Calculated properties

When C interstitial near the interface of SiO2 on the (0001) and (000-1) faces of 4H-SiC, model 3 (4.8 Å into the amorphous SiO2 from interface 1, the Si face, (0001), of 4H-SiC against SiO2, bonded to 1 O + 1 Si at charge +2, bonded to 1 O + 2 Si at charge -2, Fermi level at the VBM of 4H-SiC, against graphite) is calculated with hybrid DFT (HSE06) (remark: one site in one model; includes a wider rearrangement of the stack; its depth differs with its charge; not checked against measurements), the E^f (q = +1) is 4.21 eV and the E^f (q = -1) is 7.53 eV. When CH3O on I-precovered Mo(110) (6.2 I/nm²) (A = 1.12 nm²) is calculated with rev-vdW-DF2 (remark: this method missed its lab check on clean surfaces), the formation energy referenced to gas-phase CH4, H2O and H2 is -0.12 eV and the change in adsorption energy relative to the clean surface (positive = weaker binding) is 0.41 eV. When tmm adsorbed on Al/Cu-terminated η2-CuAl(001) (axes b < c < a) (tmm: trimethylenemethane) is calculated with optB88-vdW//rev-vdW-DF2 (remark: the same calculation in rev-vdW-DF2 missed its lab check), the ΔE_form (ref. CH4(g) and H2(g)) is 2.13 eV. When interstitial O near the interface of amorphous HfO2 on amorphous InGaZnO4 (4.5 Å into the amorphous InGaZnO4 from interface 2, bonded to 2 O at charge +2, bonded to 1 In + 2 Zn at charge -2, Fermi level at the VBM of amorphous InGaZnO4, against O2 molecules) is calculated with DFT (r2SCAN) (remark: one site in one model; its depth differs with its charge; not checked against measurements), the E^f (q = -1) is 2.07 eV. When Rh(CH2CHCHCH2)Cp adsorbed on Rh(211) precovered with 7.9 NH per nm² (1.78 nm² cell) is calculated with RPBE//rev-vdW-DF2 (remark: the same calculation in rev-vdW-DF2 missed its lab check on clean surfaces), the formation energy (against Rh(CH2CHCHCH2)Cp(g)) is 0.31 eV. We ran r2SCAN+rVV10//rev-vdW-DF2 on H on RuAl(100), Al-terminated and precovered with 16.1 H adatoms/nm² (A = 1.61 nm²) (remark: the same calculation in rev-vdW-DF2 missed its lab check on clean surfaces; the layer rearranges into a higher form than its reference, and a lower one may exist) and found that its formation energy relative to H2(g) is -0.18 eV.